Calculations on the (001) surface plane of Ge2KLiNa2Si2 in No. 62 with r²SCAN yield an ionization energy of 3.26 eV. With r²SCAN, we obtain for the (0001) surface plane of NaO3Os in No. 148 an ionization energy of 3.20 eV. Calculations on the (010) surface plane of GaInS3 in No. 36 with r2SCAN+rVV10 yield an ionization energy of 7.06 eV. With r²SCAN, we obtain for the (320) surface plane of ordered ZnSe0.5S0.5 in No. 33 an ionization energy of 6.21 eV. Calculations on the (102) surface plane of ordered Mg0.5Zn0.5S in No. 122 with r2SCAN+rVV10 yield an ionization energy of 6.53 eV. Calculations on the (100) surface plane of BiCdLi in No. 62 with r2SCAN+D4 yield an ionization energy of 3.84 eV. With r2SCAN+rVV10, we obtain for the (101) surface plane of CsInO2 in No. 122 an ionization energy of 3.56 eV. With r²SCAN, we obtain for the (101) surface plane of O7Tl2W2 in No. 2 an ionization energy of 6.13 eV.